formula; space group; system; theory; mean distance to the nearest neighbour [Å]; distance between the film's outermost nuclei [Å]; shortest distance between two atoms [Å]
B2 ScAg; Pm-3m, cubic; (110) facet, 9.6-Å-thick slab; DFT-r2SCAN; 2.863; 7.272; 2.838
Ba2 In1 Pt2; C2/c, monoclinic; (010) facet, 6.2-Å-thick slab; DFT-r2SCAN; 2.804; 5.035; 2.596
Sn2MnTe4; C2/m; (100) surface, 13.5 Å film; DFT-PBEsol; 2.801; 12.10; 2.668
Hf3 In3 Zr1; P6_3/m, hexagonal; (0001) facet, 10.0-Å-thick slab; DFT-r2SCAN; 2.979; 7.752; 2.915
L21 HoCu2In; -; (110) facet, 9.2-Å-thick slab; DFT-PBEsol; 2.731; 7.811; 2.701
Mo1 Pt5; Cmmm, orthorhombic; (010) facet, 5.9-Å-thick slab; DFT-r2SCAN; 2.701; 3.730; 2.701
Co1 Hf2 Sn1; P2_1/m, monoclinic; (010) facet, 5.4-Å-thick slab; DFT-r2SCAN; 2.530; 4.430; 2.417
Sn6AsTe3S2; C2/m; (010) surface, 19.1 Å film; DFT-r2SCAN; 2.824; 17.58; 2.663
TiNb3CN3; R3m; (11-20) surface, 6.2 Å film; DFT-PBEsol; 2.034; 4.794; 1.959
Ti4CoBi2; I4/mcm; (101) surface, 8.7 Å film; DFT-PBEsol; 2.506; 7.696; 2.208
half-Heusler NaCdAs; -; (110) facet, 4.6-Å-thick slab; DFT-r2SCAN; 2.743; 3.282; 2.630
Z-phase TaCrN; P4/nmm, tetragonal; (101) facet, 11.1-Å-thick slab; DFT-r2SCAN; 2.082; 10.32; 1.956
Ni1 S4 Zr2; Cm, monoclinic; (010) facet, 9.1-Å-thick slab; DFT-HSE06; 2.319; 7.738; 2.109
Ag4 Au1; I4/m, tetragonal; (110) facet, 13.6-Å-thick slab; DFT-r2SCAN; 2.842; 12.53; 2.783
Co1 Cu4 Pt1; P-3m1, trigonal; (10-10) facet, 13.5-Å-thick slab; DFT-r2SCAN; 2.477; 12.33; 2.376
Co2 Ni1; I4/mmm, tetragonal; (100) facet, 3.7-Å-thick slab; DFT-r2SCAN; 2.316; 2.356; 2.216